Calculated properties

Within PBEsol, the (10-10) CdMg2O3 surface (P-3m1, #164) (d_slab = 8.1 Å) (remark: doubtful: it includes the strain energy of another functional's geometry) is found to have a surface energy γ of 2.62 J/m².
Within PBEsol, the (100) o-HfO2 surface (Pca21, #29) (d_slab = 10.4 Å) is found to have an ionization energy of 7.20 eV.
the (001) orthorhombic Co2P surface (d_slab = 6.5 Å) was studied in PBE, where its theoretical band gap Eg equals 0.00 eV.
Within PBE+D3(BJ), O1-NiO2 (P-3m1) is found to have a theoretical band gap Eg of 0.79 eV.
Within PBE, the (110) surface of NiCu5 (P4/mmm) (7.1 Å film) (remark: doubtful) is found to have a near-Fermi-level density of states (DOS, window half-width ≈ 0.2 eV) of 0.504 states/eV per atom.
the (100) AsTa surface (I41md, #109) (d_slab = 5.2 Å) was studied in PBEsol, where its vacuum work function equals 4.72 eV.
the (110) ordered Zr0.5Ti0.5GeSi surface (F222, #22) (d_slab = 8.8 Å) was studied in PBEsol, where its near-Fermi-level density of states (DOS, window half-width ≈ 0.2 eV) equals 0.614 states/eV per atom.
ordered MgSi0.5Ge0.5O3 (R3, #146) was studied in PBE (remark: doubtful), where its hole effective mass (harmonic mean over directions) equals 2.603 m₀.
Within PBE, a (010)-oriented surface of scotlandite (O3PbS) (d_slab = 8.1 Å) is found to have a conduction band minimum below the vacuum level of 3.40 eV.
A sheet of 2H-MoTe2 (P63/mmc) (3 layers) was studied in rev-vdW-DF2, where its hole effective mass (harmonic mean over directions) equals 1.451 m₀.
Within revPBE, Cr at the Fe position in FeMnNi (P3m1, #156) (25% Cr-doped) is found to have a near-Fermi-level density of states (DOS, window half-width ≈ 0.4 eV) of 1.298 states/eV per atom.
Within PBE+D3(BJ), a two-dimensional structure of NbS5Se3W3 (Cm, #8) (thickness of 2 layers) (remark: doubtful) is found to have a vacuum work function of 5.48 eV.
Within MS2, the (010) GePdPtSi surface (Pmc21, #26) (d_slab = 6.1 Å) is found to have a near-Fermi-level density of states (DOS, window half-width ≈ 0.2 eV) of 0.433 states/eV per atom.
Within SevenNet-l3i5 (machine-learned potential), BaSr2Zr2Nb2O12 (R3m) (remark: doubtful: the cell and its end members may not have kept one structure) is found to have a formation energy referenced to the R-3m phases of Sr3Zr2Nb2O12 and Ba3Zr2Nb2O12 of -1.860 meV/atom.
In at the Al position (site 1 of 4) in Al4NaZr (Pm, #6) (sublattice concentration 1/16) was studied in PBEsol, where its substitution energy equals 0.05 eV.
Co3S4 (I41/amd) was studied in PBE, where its lattice parameter a equals 6.569 Å and its length of lattice vector c equals 9.290 Å.